Within r2SCAN+rVV10+SOC, the Pb_In defect (site 2 of 2) in Mg5In4Ga (P4/mmm, #123) (1 of 16 replaced) (remark: doubtful: it includes the strain energy of another functional's geometry) is found to have a substitution energy of 0.19 eV.

Within DFT-HSE06, a (001)-oriented surface of ScW (P4/nmm, #129) (d_slab = 7.5 Å) (remark: doubtful: it includes the strain energy of another functional's geometry) is found to have a surface energy of 0.79 J/m2.